Computed values

2×1-reconstructed Si0.5Ge0.5(100) surface, one F per dimer atom, etch step (*Ge)(*Si)SiF2 + HF(g) → (*Si)SiF3 + *GeH (HF breaking the Si-Ge back bond; once the site has reacted with 1 F2), initial coordination shell of one Si at the site: 2 F at 1.59 and 1.59 Å, 1 Si at 2.34 Å, 1 Ge at 2.38 Å, supercell area 1.22 nm²; ωB97M-V//r²SCAN+rVV10 (remark: not checked against measurements; one random arrangement of the alloy); adsorption energy before reaction (negative if bound) -0.51 eV; reaction energy (from the separated reactants to the product) -1.09 eV
H-terminated Si(110) (one H per surface Si atom), etch step H2O2(g) → H2O (near the surface, with no covalent bond to it) + O (on the site's own Si and its neighbour Si), with the surface's Si-Si parted (the first reaction of H2O2 near the Si-Si back bond of (*Si)(*SiH)2Si(OH)), computational cell spanning 1.25 nm² in the surface plane; rev-vdW-DF2//r²SCAN+rVV10 (remark: not checked against measurements); adsorption energy before reaction (negative if bound) -0.38 eV; reaction energy (from the separated reactants to the product) -4.93 eV
amorphous InGaZnO4 with 6.9 OH/nm², reaction O-Zr(NEtMe)3* + H2O → O-Zr(NEtMe)2(OH)* + HNEtMe (co-reactant's ligand exchange; following O-H* + Zr(NEtMe)4 → O-Zr(NEtMe)3* + HNEtMe; the grafted Zr is bonded to one O and one OH of the surface), cell cross-section 1.16 nm² parallel to the surface; r²SCAN+rVV10 (remark: not checked against measurements; one patch of a glass that a learned potential made); adsorption energy before reaction (negative if bound) -1.12 eV; reaction energy (from the separated reactants to the separated products) -1.10 eV; reaction energy (from the separated reactants to the separated products, at the best site found) -1.59 eV; reaction energy (from the separated reactants to the adsorbed products, before desorption) -1.80 eV; desorption energy of the gaseous product 0.70 eV
AlN (10-10) surface, NH2:Al = 1:1 and H:N = 1:1 in the top layer, NH2 on Al and H on N, reaction N-H* + HfCl4 → N-HfCl3* + HCl (first ligand exchange), cell cross-section 0.93 nm² parallel to the surface; ωB97M-V//r²SCAN+rVV10 (remark: not checked against measurements); adsorption energy before reaction (negative if bound) -2.40 eV; reaction energy (from the separated reactants to the separated products, at the best site found) -0.68 eV
bare anatase TiO2(101), ligand transfer O* + SO2Cl2 → O-SO2Cl* + Cl*, which hands Cl to a top Ti atom (originally bonded to 5 O), 1.55 nm² cell; rev-vdW-DF2//r²SCAN+rVV10 (remark: not checked against measurements); adsorption energy before reaction (negative if bound) -0.52 eV; reaction energy (from the separated reactants to the product) -1.24 eV; reaction energy (from the separated reactants to the product, at the best site found) -1.54 eV
β-Si3N4(0001) with 6.0 NH2 and 6.0 NH per nm², reaction N-H* + Hf(OMe)4 → N-Hf(OMe)3* + MeOH (first ligand exchange), 1.50 nm² cell; rev-vdW-DF2//r²SCAN+rVV10 (remark: not checked against measurements); adsorption energy before reaction (negative if bound) -1.01 eV; reaction energy (from the separated reactants to the separated products) 0.20 eV; reaction energy (from the separated reactants to the separated products, at the best site found) -0.16 eV; reaction energy (from the separated reactants to the adsorbed products, before desorption) -0.54 eV; desorption energy of the gaseous product 0.74 eV
H-passivated 4H-SiC(000-1), reaction H(g) + H* → H2(g) (abstraction by a radical) at a surface C atom, cell cross-section 0.98 nm² parallel to the surface; ωB97M-V//r²SCAN+rVV10 with a CCSD(T) cluster correction (remark: not checked against measurements); adsorption energy before reaction (negative if bound) 0.04 eV; reaction energy (from the separated reactants to the separated products) -0.08 eV; reaction energy (from the separated reactants to the adsorbed products, before desorption) -0.15 eV; desorption energy of the gaseous product 0.07 eV
amorphous SiO2 with a surface OH density of 4.1 nm⁻², etch step (*O)3SiF + PF3(g) → (*O)2SiF2 + *OPF2 (PF3 breaking the Si-O back bond), Si center, neighbors before reaction F (1.58 Å), O (1.60 Å), O (1.61 Å) and O (1.63 Å), scission of the 1.63 Å bond, 1.45 nm² cell; RPBE//r²SCAN+rVV10 (remark: not checked against measurements; one patch of a glass that a learned potential made; one site of one small amorphous model; the reference surface relaxed to a lower form; the surface is metastable, as it has a lower form); adsorption energy before reaction (negative if bound) 0.28 eV; reaction energy (from the separated reactants to the product) -0.70 eV
adsorbate-free Nb(110), reaction MoCl5 → MoCl4* + Cl* (dissociative adsorption), cell cross-section 1.23 nm² parallel to the surface; RPBE//r²SCAN+rVV10 (remark: not checked against measurements); adsorption energy before reaction (negative if bound) -5.81 eV; reaction energy (from the separated reactants to the product, at the best site found) -6.69 eV
bare InAs(110) surface, etch step HBr(g) → Br (on 1 In) + H (on 1 As) (HBr splitting its H-Br bond, starting over In and As), simulation cell with a 1.57 nm² cross-section parallel to the surface; rev-vdW-DF2//r²SCAN+rVV10 (remark: not checked against measurements); adsorption energy before reaction (negative if bound) -0.31 eV; reaction energy (from the separated reactants to the product) -1.25 eV
bare monoclinic HfO2(-111), reaction AlMe3 → AlMe2* + Me* (dissociative adsorption), calculated in a cell of 1.31 square nanometers; HSE06-D3(BJ)//r²SCAN+rVV10 (remark: not checked against measurements); adsorption energy before reaction (negative if bound) -2.49 eV; reaction energy (from the separated reactants to the product) -2.32 eV
bare InP (001) slab with a mixed-dimer 2×4 reconstruction, reaction SiH4(g) → SiH3* + H* (dissociative adsorption; SiH3 goes to the P atom and H to the In atom) at the two atoms of one dimer (bare In and bare P), cell cross-section 2.77 nm² parallel to the surface; HSE06-D3(BJ)//r²SCAN+rVV10 (remark: not checked against measurements); adsorption energy before reaction (negative if bound) -0.26 eV; reaction energy (from the separated reactants to the product) -0.86 eV
Ru(0001), with a quarter layer of O in hcp hollows (2×2), etch step HCl(g) → Cl (on 1 Ru) + H (on 1 O) (HCl splitting its H-Cl bond, starting over Ru and O), simulation cell with a 1.01 nm² cross-section parallel to the surface; rev-vdW-DF2//r²SCAN+rVV10 (remark: not checked against measurements); adsorption energy before reaction (negative if bound) -0.61 eV; reaction energy (from the separated reactants to the product) -1.02 eV
clean Si(001)-2×1, reaction SiH2Cl2(g) → SiHCl2* + H* (dissociative adsorption; SiHCl2 goes to the Si atom and H to the Ga atom) at the two atoms of one dimer (bare Si and bare Ga), 2.36 nm² cell; r²SCAN+rVV10 (remark: not checked against measurements); adsorption energy before reaction (negative if bound) -0.52 eV; reaction energy (from the separated reactants to the product) -1.49 eV
H/GaN(0001), with the reaction site excluded from the H coverage, reaction GaH(g) + NH2* → NH(GaH2)* (insertion in a surface bond) at a surface Ga atom, H coverage of 3/4 monolayer, adjacent Ga-H group, surface supercell of 1.05 nm²; HSE06-D3(BJ)//r²SCAN+rVV10 (remark: not checked against measurements; the surface rearranged as it relaxed); adsorption energy before reaction (negative if bound) -3.11 eV; reaction energy (from the separated reactants to the product) -2.17 eV
HfF4(100) with one added HfF4 unit, ligand transfer F* + Hhfac → hfac* + HF, which hands hfac to the added Hf atom (originally bonded to 6 F), 1.52 nm² cell; ωB97M-V//r²SCAN+rVV10 (remark: not checked against measurements); adsorption energy before reaction (negative if bound) -1.26 eV; reaction energy (from the separated reactants to the adsorbed products, before desorption) -0.83 eV; reaction energy (from the separated reactants to the separated products, in the surface's lowest form found) -0.72 eV
adsorbate-free Co(0001), reaction HfCl4 → HfCl3* + Cl* (dissociative adsorption), cell cross-section 0.84 nm² parallel to the surface; rev-vdW-DF2//r²SCAN+rVV10 (remark: not checked against measurements); adsorption energy before reaction (negative if bound) -1.85 eV; reaction energy (from the separated reactants to the product) -1.85 eV
clean Si(001) 2×1, reaction AsH3(g) → AsH2* + H* (dissociative adsorption; AsH2 goes to the Si atom and H to the Sb atom) at the two atoms of one dimer (bare Si and bare Sb), cell cross-section 2.36 nm² parallel to the surface; HSE06-D3(BJ)//r²SCAN+rVV10 (remark: not checked against measurements; its electronic state is in doubt; the adsorbed state is at another site); adsorption energy before reaction (negative if bound) -1.16 eV
HfOF2 in amorphous form, ligand transfer F* + Hhfac → hfac* + HF, which hands hfac to a top Hf atom (originally bonded to 6 F), simulation cell with a 1.39 nm² cross-section parallel to the surface; HSE06-D3(BJ)//r²SCAN+rVV10 (remark: not checked against measurements; one site of one small amorphous model); adsorption energy before reaction (negative if bound) -1.62 eV; reaction energy (from the separated reactants to the separated products) -0.10 eV; reaction energy (from the separated reactants to the adsorbed products, before desorption) -0.49 eV; desorption energy of the gaseous product 0.40 eV; reaction energy (from the separated reactants to the separated products, in the surface's lowest form found) -0.31 eV
clean GaAs(001)-β2(2×4), reaction SiH4(g) → SiH3* + H* (dissociative adsorption) at the two atoms of one dimer (bare As and bare As), the dimer is a top one, 2.55 nm² cell; r²SCAN+rVV10 (remark: not checked against measurements); adsorption energy before reaction (negative if bound) -0.35 eV; reaction energy (from the separated reactants to the product) 0.59 eV
hydrogen-passivated germanium (110) surface, reaction SiCl2(g) + H* → SiHCl2* (insertion in a surface bond) at a surface Ge atom, cell cross-section 1.36 nm² parallel to the surface; ωB97M-V//r²SCAN+rVV10 with a CCSD(T) cluster correction (remark: not checked against measurements); adsorption energy before reaction (negative if bound) -0.42 eV; reaction energy (from the separated reactants to the product) -2.00 eV
uncovered (0001) face of alpha-phase Al2O3, reaction NH3 → NH2* + H* (dissociative adsorption), cell cross-section 1.37 nm² parallel to the surface; r²SCAN+rVV10 (remark: not checked against measurements); adsorption energy before reaction (negative if bound) -1.82 eV; reaction energy (from the separated reactants to the product) -0.97 eV; reaction energy (from the separated reactants to the product, at the best site found) -1.18 eV
fluorinated β-Ga2O3(010), with 2.9 terminal F and 8.7 bridging F per nm², etch step *GaF3 + HF(g) → *GaF3-F + H (on 1 O) (HF splitting its H-F bond), computational cell spanning 1.37 nm² in the surface plane; r²SCAN+rVV10 (remark: not checked against measurements; the surface is metastable, as it has a lower form); adsorption energy before reaction (negative if bound) -1.39 eV; reaction energy (from the separated reactants to the product) -0.96 eV
otherwise H-covered Si(001)-2×1, with one P atom just under the site, reaction Ge2H6(g) → GeH3* + GeH3* (dissociative adsorption) at the two atoms of one dimer (bare Si and bare Si), 2.36 nm² cell; rev-vdW-DF2//r²SCAN+rVV10 (remark: not checked against measurements); adsorption energy before reaction (negative if bound) -0.43 eV; reaction energy (from the separated reactants to the product) -1.60 eV